Calculated properties

1. GaAuF5 (P4/n): rVV10 ΔH_f -1.80 eV atom⁻¹
2. Co6TaMg (P4/mmm): PBEsol ΔH_f 0.00 eV atom⁻¹
3. Hf2TaVCr8 (P-4m2): r2SCAN ΔH_f 0.12 eV atom⁻¹
4. KF2H (R-3m): r2SCAN ΔH_f -2.42 eV atom⁻¹ [measured: KF2H (tetragonal, I4/mcm): formation enthalpy -920.1 kJ/mol (298 K)]
5. Zn2MgF6 (P-31m): r2SCAN ΔH_f -2.99 eV atom⁻¹
6. ZnLi2GeS2Se2 (Fmm2): LDA ΔH_f -0.85 eV atom⁻¹
7. Mn4Co2GaSi (P-4m2): PET-OMat-S (machine-learned potential) ΔH_f -0.28 eV atom⁻¹
8. Li2SiS2Se (Imm2): PBEsol ΔH_f -1.00 eV atom⁻¹
9. W2Hf3Se9Te (P3m1): r²SCAN+rVV10 ΔH_f -0.96 eV atom⁻¹
10. Zn3STe2 (I212121): PBEsol ΔH_f -0.34 eV atom⁻¹
11. BiAgOSe (P4/nmm): r²SCAN+rVV10 (remark: doubtful: it includes the strain energy of another functional's geometry) ΔH_f -0.76 eV atom⁻¹
12. Ru2Nb2GeSi (Pmc21): r2SCAN ΔH_f -0.60 eV atom⁻¹
13. SnZn4Au5 (P4/mmm): HSE06 (remark: doubtful: it includes the strain energy of another functional's geometry) ΔH_f -0.18 eV atom⁻¹
14. SbP5 (Cm): r²SCAN+D3(BJ) ΔH_f 0.10 eV atom⁻¹
15. AlCuW (Imma): r²SCAN+rVV10 ΔH_f -0.12 eV atom⁻¹
16. Al4S3Se2Te (Cm): SevenNet-l3i5 (machine-learned potential) (remark: doubtful: it includes the strain energy of another functional's geometry) ΔH_f -0.81 eV atom⁻¹
17. FeTaTi2 (I4/mmm): PBEsol ΔH_f -0.14 eV atom⁻¹
18. Ni4Fe3V2 (C2/m): PBEsol (remark: doubtful) ΔH_f -0.14 eV atom⁻¹
19. AlNaTe2 (I-42d): LDA ΔH_f -0.67 eV atom⁻¹
20. Al4AgCuNi6 (I4/mmm): BEEF-vdW ΔH_f -0.42 eV atom⁻¹
21. TlMoF6 (Fm-3m): r2SCAN ΔH_f -2.53 eV atom⁻¹
22. Mg4La3Sr (I4/mmm): HSE06 (remark: doubtful: it includes the strain energy of another functional's geometry) ΔH_f -0.12 eV atom⁻¹
23. Ga2PtFe (P4/mmm): LDA (remark: doubtful: it includes the strain energy of another functional's geometry) ΔH_f -0.37 eV atom⁻¹
24. SnIrCuSe4 (Imma): LDA (remark: doubtful: it includes the strain energy of another functional's geometry) ΔH_f -0.34 eV atom⁻¹
25. AlSb (Cmcm): r2SCAN (remark: doubtful: it relaxed to a cell whose proportions differ from the given one's by over 8%) ΔH_f 0.00 eV atom⁻¹ [measured: AlSb (zincblende, F-43m): formation enthalpy -50.4 kJ/mol (298.15 K)]
26. Cu3AgMo2Ni2 (P4mm): r2SCAN ΔH_f 0.14 eV atom⁻¹
27. Ru2CeP2 (I4/mmm): LDA ΔH_f -1.04 eV atom⁻¹
28. AlIrMnNb (F-43m): r2SCAN ΔH_f -0.55 eV atom⁻¹
29. VHf4SSe9 (P3m1): HSE06+D3(BJ) ΔH_f -1.38 eV atom⁻¹
30. GaAl2Sb2As (I4mm): PET-OMAD-S (machine-learned potential) ΔH_f -0.01 eV atom⁻¹
31. P4S3 (R-3m): SevenNet-l3i5 (machine-learned potential) (remark: doubtful: it includes the strain energy of another functional's geometry) ΔH_f 0.12 eV atom⁻¹ [measured: P4S3 (Pnma): formation enthalpy -155 kJ/mol, or -0.229 eV/atom (298 K, relative to red phosphorus)]
32. CuCr2S4 (Fd-3m), started as Fd-3m: PET-OMat-S (machine-learned potential) ΔH_f -0.64 eV atom⁻¹